Formula	Symmetry	Functional	Result
AlTi3	P63/mmc	Meep, on r2SCAN	wire grid polarizer contrast ratio at 193 nm 20.0 dB; wire-grid polarizer transmittance at 193 nm 28 %
Mo2FeTlO8	P-3m1	HSE06 hybrid DFT	calculated minimum direct band gap 3.92 eV; ρ_calc 4.49 g cm⁻³; energy above the convex hull of competing phases -41 meV atom⁻¹